DFT results

Q: What does HSE give for a neutral Y_Cu center in Cu1 Mg11 Y1 (C2/m, No. 12) (periodic cell with 52 atoms)?
A: The electronic density of states near the Fermi level (within about 0.4 eV) is 0.397 states/eV per atom.

Task: estimate the rSCAN result for YAu2Ga2 (I4/mmm).
Answer: electronic density of states near the Fermi level (within about 0.4 eV) 0.429 states/eV per atom

Q: What does r²SCAN give for a neutral Nb_W center in C3 Nb2 V1 W1 (R3m, No. 160) (periodic cell with 28 atoms)?
A: The electronic density of states near the Fermi level (within about 0.4 eV) is 0.372 states/eV per atom.

Q: What does r2SCAN+SOC give for a Zn_Nb center in Au2 Nb1 (P6/mmm, No. 191) (substituted fraction x = 1/9)?
A: The electronic density of states near the Fermi level (within about 0.4 eV) is 0.394 states/eV per atom.

Q: What does r2SCAN+D3(BJ) give for a Te_Se center (site 1 of 4) in 4H-NbSe2 (with 12.5% tellurium)?
A: The electronic density of states near the Fermi level (within about 0.4 eV) is 0.733 states/eV per atom.

Q: What does GGA-PBEsol give for a neutral Ca_i center in Ca3 Fe1 N3 (P6_3/m, No. 176) (periodic cell with 28 atoms)?
A: The electronic density of states near the Fermi level (within about 0.4 eV) is 0.359 states/eV per atom, the net spin magnetic moment per cell is 0.000 μ_B and the max. atomic spin moment ms is 2.513 μ_B.

Q: What does GGA-PBEsol give for a Hf_La center in Al1 Ga4 La2 Pt3 (P-4m2, No. 115) (substituted fraction x = 1/8)?
A: The electronic density of states near the Fermi level (within about 0.4 eV) is 0.543 states/eV per atom.

Q: What does optPBE-vdW give for alpha′-CoFe?
A: The electronic density of states near the Fermi level (within about 0.4 eV) is 0.922 states/eV per atom, the spin polarization around the Fermi energy is -67.59 % and the max. atomic spin moment ms is 2.737 μ_B.
In the lab, CoFe (Pm-3m) shows an ordered moment of 2.8 μB (for Fe, ordered alloy, approximate, neutron diffraction and magnetization).

Task: estimate the MS1 result for Fe substituting for Co in CoAl5 (I4/mcm) (1 in 4).
Answer: electronic density of states near the Fermi level (within about 0.4 eV) 0.377 states/eV per atom

Q: What does GGA-PBEsol give for a Nb_V center in N4 Ti4 V1 (I4/m, No. 87) (substituted fraction x = 1/4)?
A: The electronic density of states near the Fermi level (within about 0.4 eV) is 0.458 states/eV per atom.

Task: estimate the MS1 result for an As_S center in Pt2 S1 Se1 Te2 (P-3m1, No. 164) (substituted fraction x = 1/6).
Answer: electronic density of states near the Fermi level (within about 0.4 eV) 0.346 states/eV per atom

Task: estimate the WC result for Al1 Cu7 (Fm-3m, No. 225).
Answer: electronic density of states near the Fermi level (within about 0.4 eV) 0.291 states/eV per atom